Within DFT (PBEsol), orthorhombic Cd2 Lu1 Pt1 in No. 63 (keeping the Cd$_2$LaPt lattice) is found to have a density of states within about 0.2 eV of the Fermi level of 0.472 states/eV per atom.
Within r2SCAN+rVV10, NbNi2 in Immm (+3.6% shear strain between [001] and [100]) is found to have a density of states within about 0.2 eV of the Fermi level of 0.698 states/eV per atom, a mean Fermi velocity of 4.032 10⁵ m/s, an energy relative to the unstrained cell of 2.602 meV/atom and a shear stress of 1.739 GPa.